[PBEsol on HSE06 geometries] B4 ZnO, pair made of a vacancy on the zinc sublattice and silver replacing zinc, charge -2, spin 1/2, about Cs symmetry, nucleus: Zn with 4 O at 1.89 to 1.99 Å, 3.19 Å from the atom with the most spin, mean of 2 alike: zinc-67 nuclear quadrupole coupling constant (NQCC) = -11.9 MHz, net spin within the atom's Voronoi cell = 0.007 electrons